DFT results

compound; space group; theory; result
ErDyGeCl2; P3m1, No. 156; r2SCAN+rVV10; distance to the next valence band 0.00 eV
Rb2EuCdBi2; P-4m2; r2SCAN+rVV10; "electron density of states mass 0.61 m_e; effective density of conduction states at 300 K 1.2e+19 per cm³; distance to the next conduction band of its spin 0.86 eV; distance to the next valence band of its spin 0.00 eV"
Y2LaN3; C2/m, No. 12; r2SCAN shifted to the HSE06 gap; "computed onset above band gap 0.13 eV; onset of direct absorption at 10 per μm 1.38 eV; direct absorption at 589 nm 18 per μm; efficiency of an ideal solar cell 0.5 μm thick by direct absorption 28.5 %"
PtRhSc2; P4/mmm, No. 123; DFT-r2SCAN; "nearest neighbours (Sc–Pt) 2.81 Å; nearest neighbours (Sc–Rh) 2.81 Å"
GaK3Se3; C2/m, No. 12; r2SCAN + spin-orbit coupling; "valence spin splitting 0.00 meV; valence spin splitting coefficient α 0.00 eV Å; conduction spin splitting 0.00 meV; conduction spin splitting coefficient α 0.00 eV Å"
BaPd2Ga; R-3m; DFT-r2SCAN; bulk modulus 59 GPa
Zr2US6; P-31m, No. 162; r2SCAN+rVV10; "electron density of states mass 8.7 m_e; effective density of conduction states at 300 K 6.5e+20 per cm³; distance to the next conduction band of its spin 0.12 eV; hole mass 0.97 m_e; hole density of states mass 2.1 m_e; effective density of valence states at 300 K 7.7e+19 per cm³"
LiMgInMo3O12; P-1; DFT-r2SCAN; computed least direct gap 3.73 eV